First-principles data

Task: estimate the GGA-PBEsol result for TiV2Ga3 intermetallic in Cmmm, orthorhombic.
Answer: bulk modulus K 151 GPa

Q: What does GGA-PBEsol give for Zr2TiSi6 in C222?
A: The bulk modulus K is 144 GPa.

Task: estimate the GGA-PBEsol result for TiPd2Sn intermetallic in I4/mmm, tetragonal.
Answer: bulk modulus K 166 GPa

Q: What does PET-MAD-S 1.6 (machine-learned potential) give for AlHf4AsN2 in P-6m2, hexagonal?
A: The bulk modulus K is 155 GPa.

Task: estimate the rVV10 result for Bi3Ni4PTe4 in P3m1, trigonal.
Answer: bulk modulus K 46 GPa

Task: estimate the GGA-PBEsol result for CsCl-type RuSc.
Answer: bulk modulus K 156 GPa

Task: estimate the SevenNet-l3i5 (machine-learned potential) result for the rubidium silver telluride RbAgTe in P63/mmc, hexagonal.
Answer: bulk modulus K 22 GPa

Q: What does HSE give for RhPt2Al2 intermetallic in P-3m1, trigonal?
A: The bulk modulus K is 190 GPa.

Task: estimate the DFT-LDA result for the cesium hafnium fluoride Cs2HfF6 in Fm-3m, cubic.
Answer: bulk modulus K 23 GPa

Q: What does GGA-PBEsol give for the tantalum niobium phosphide TaNbP2 in Pmm2, orthorhombic?
A: The bulk modulus K is 211 GPa.

Q: What does PET-MAD-S 1.6+D3(BJ) (machine-learned potential) give for B2NP in Pmn21, orthorhombic?
A: The bulk modulus K is 227 GPa.

Task: estimate the MACE-MPA-0 (machine-learned potential) result for Zn4Cu intermetallic in I4/mmm, tetragonal.
Answer: bulk modulus K 76 GPa

Q: What does SevenNet-l3i5 (machine-learned potential) give for CdSrOTe in P63mc, hexagonal?
A: The bulk modulus K is 42 GPa.

Task: estimate the HSE result for Hf2LiIn intermetallic in P4/mmm, tetragonal.
Answer: bulk modulus K 90 GPa

Task: estimate the HSE result for the tantalum nickel silicide TaNi2Si3 in P-4m2, tetragonal.
Answer: bulk modulus K 176 GPa

Q: What does GGA-PBEsol give for Sc2TiZn intermetallic in P4/mmm, tetragonal?
A: The bulk modulus K is 80 GPa.

Task: estimate the GGA-PBEsol result for Hf4N2AsTe in P-6m2, hexagonal.
Answer: bulk modulus K 175 GPa

Q: What does GGA-PBEsol give for the cesium silver titanium telluride Cs2Ag2TiTe4 in C222, orthorhombic?
A: The bulk modulus K is 22 GPa.

Task: estimate the SevenNet-l3i5 (machine-learned potential) result for Au3Ag2 intermetallic in C2/m, monoclinic.
Answer: bulk modulus K 117 GPa

Task: estimate the SevenNet-l3i5 (machine-learned potential) result for the strontium calcium gold arsenide Sr3CaAu4As4 in C2/m, monoclinic.
Answer: bulk modulus K 53 GPa

Task: estimate the SevenNet-l3i5 (machine-learned potential) result for Pt4Si5Ge3 in P-43m.
Answer: bulk modulus K 145 GPa

Q: What does HISS give for the potassium tantalum bismuth oxide K3Ta2BiO9 in P-3m1, trigonal?
A: The bulk modulus K is 200 GPa.

Task: estimate the PET-OMat-S+D3(BJ) (machine-learned potential) result for BiPTe2I2 in Pm, monoclinic.
Answer: bulk modulus K 19 GPa

Task: estimate the r²SCAN result for Al3GaPAs3 in Pm, monoclinic.
Answer: bulk modulus K 79 GPa

Q: What does PET-OMat-S (machine-learned potential) give for the cadmium zirconium nitride CdZr2N in R3m, rhombohedral?
A: The bulk modulus K is 107 GPa.

Q: What does GFN1-xTB (tight binding) give for NbTi3CN3 in P4/mmm, tetragonal?
A: The bulk modulus K is 256 GPa.

Task: estimate the GGA-PBEsol result for Ga3In2NAs4 in R3m, rhombohedral.
Answer: bulk modulus K 71 GPa

Task: estimate the r²SCAN result for LiPd2Cu9 in P-3m1.
Answer: bulk modulus K 145 GPa

Q: What does PET-OMAD-S (machine-learned potential) give for CsCl-type TiBe?
A: The bulk modulus K is 128 GPa.

Q: What does DFT-LDA give for the lithium iron fluoride LiFeF6 in R-3, rhombohedral?
A: The bulk modulus K is 43 GPa.

Task: estimate the PET-OMat-S (machine-learned potential) result for TiRhPdCu intermetallic in Pmmm, orthorhombic.
Answer: bulk modulus K 183 GPa

Q: What does GGA-PBEsol give for AgMg2Ga intermetallic in R3m, rhombohedral?
A: The bulk modulus K is 58 GPa.